Calculated properties

cubic Nb6RhPd(111) surface (Pm-3, No. 200); r2SCAN; surface energy per unit area 2.5 J m⁻²
wurtzite-kesterite copper zinc silicon selenide; r2SCAN+rVV10; shear modulus 31 GPa; elastic modulus (E) 82 GPa